DFT results

orthorhombic YCr2Fe2Al8 (space group Fmmm)
functional: DFT (r2SCAN)
E_f: -0.32 eV per atom

MgHfCu4 (space group F-43m)
functional: DFT (r2SCAN)
volumetric mass density: 8.96 g/cm3
E_hull (compound itself excluded from the hull): 8 meV atom⁻¹
cohesive energy E_c: 4.09 eV per atom
DOS at E_F: 0.28 per eV per atom

triclinic CaCoCrWSe6 (space group P-1)
functional: DFT (r2SCAN)
E_f: -0.86 eV per atom

trigonal VFe2Ni9 (space group P-3m1)
functional: DFT (r2SCAN)
compression modulus: 222 GPa

tetragonal Tl4SiO4 (space group P42/n)
functional: DFT (r2SCAN)
E_f: -1.48 eV per atom

Zn2Nb2Te5 (space group P-3m1)
functional: r2SCAN+rVV10
net magnetization: 0.00 μB/atom

hexagonal Hf2FeAs2 (space group P63/mmc)
functional: DFT (r2SCAN)
net magnetization: 0.00 μB/atom

Cd4P2I3 (space group Pa-3)
functional: hybrid DFT (HSE06)
computed minimum direct band gap: 2.60 eV